At the WC level, SrY<sub>2</sub>S<sub>3</sub> (space group Immm, #71) (remark: doubtful: it includes the strain energy of another functional's geometry) shows an energy relative to the P-3m1 (form 1) structure of 30.06 meV/atom.